| Compound | Space group | System | Method | Remark | ΔE_sub [eV] |
|---|---|---|---|---|---|
| CuBaSi2P3 | P2_1/m | substitutional Sr on the Ba site (Sr_Ba), site fraction 1/6 | rev-vdW-DF2 | doubtful: it includes the strain energy of another functional's geometry | 0.40 |
| ordered Hg0.6Zn0.4Te | Cm | substitutional Cl on the Te site (Cl_Te) (site 4 of 5), site fraction 1/15 | SevenNet-0 (machine-learned potential) | - | -0.62 |
| ZnAuTi4C2 | P-6m2 | substitutional Si on the C site (Si_C), site fraction 1/8 | r2SCAN+SOC | doubtful: it includes the strain energy of another functional's geometry | 3.58 |
| Al3MgBa2Ge4 | C222 | substitutional Ga on the Al site (Ga_Al) (5-fold site), site fraction 1/9 | DFT-LDA | doubtful: it includes the strain energy of another functional's geometry | 0.01 |
| Pd3Sc3Mg2 | P6_3/mcm | substitutional Zr on the Sc site (Zr_Sc), site fraction 1/12 | r²SCAN | - | 0.35 |
| bcc tungsten | - | substitutional Re atom (Re_W), site fraction 1/32 | GGA-PBEsol | - | 0.20 |
| KTlTe2 | I4/mcm | Pb substituting for Tl, 1 in 8 | r²SCAN | doubtful | -0.06 |
| AlMo2W | P4_2/mmc | substitutional Mn on the W site (Mn_W), site fraction 1/8 | HSE | doubtful: a missing or small moment may come from starting with too little spin, or none | 2.27 |
| Ta4TiC5 | R-3m | B substituting for C (site 2 of 3), 1 in 20 | PET-MAD-S 1.6 (machine-learned potential) | - | -0.08 |
| Al5W | P6_322 | substitutional Ir on the W site (Ir_W), site fraction 1/8 | r2SCAN+D3(BJ)-ATM | doubtful | -0.79 |
| Ta6Mo | R-3m | Nb substituting for Ta (next to 3 Mo and 11 Ta), 1 in 24 | r²SCAN | - | 0.06 |
| Ga4Al4N7P | Pm | Pb substituting for Al (site 1 of 4), 1 in 8 | DFT-LDA | doubtful: it includes the strain energy of another functional's geometry | 5.38 |
| TaK3Se2Po2 | Fmm2 | substitutional Hf on the Ta site (Hf_Ta), site fraction 1/4 | GGA-PBEsol | - | -0.52 |
| Y4Ge2N | I4/mmm | substitutional Si on the Ge site (Si_Ge), site fraction 1/10 | r²SCAN | - | 0.40 |
| Si4C | C2 | substitutional Bi on the Si site (Bi_Si) (site 4 of 5), site fraction 1/32 | r2SCAN+D4+SOC | - | 2.64 |
| L11 CuPt | - | substitutional Al on the Cu site (Al_Cu), site fraction 1/16 | r²SCAN | - | -1.77 |
| CrB-type ScSi | Cmcm | W substituting for Sc, 1 in 14 | MS-PBEl | doubtful: it includes the strain energy of another functional's geometry | 2.26 |
| gupeiite (triiron silicide) | - | substitutional Ta on the Fe site (Ta_Fe) (next to 4 Fe and 4 Si), site fraction 1/24 | PET-OMat-S (machine-learned potential) | - | 1.20 |
| Ta10Ga6C | P-31m | Pb substituting for Ga, 1 in 12 | HSE | - | 2.17 |
| Hf2Ge | I4/mcm | Ir substituting for Hf, 1 in 16 | DFT-LDA | doubtful: it includes the strain energy of another functional's geometry | 1.13 |
| InGa2Al4N7 | R3m | S substituting for N (site 5 of 7), 1 in 21 | GGA-PBEsol | - | 2.21 |
| AlScY2N4 | C2/m | substitutional Ti on the Y site (Ti_Y), site fraction 1/8 | r²SCAN | - | -0.13 |
| PdSrSi3 | I4mm | substitutional Ge on the Si site (Ge_Si) (5-fold site), site fraction 1/27 | SevenNet-l3i5 (machine-learned potential) | - | 0.00 |
| Al3GaPd4La2 | C222 | substitutional Zr on the La site (Zr_La), site fraction 1/6 | r²SCAN | - | 1.27 |